Calculated properties

1. Li2Mn3Si2O8 (space group P1), element: Mn: PBEsol+U+V (U and V by linear response) energy gap at the PBEsol+U+V level 3.07 eV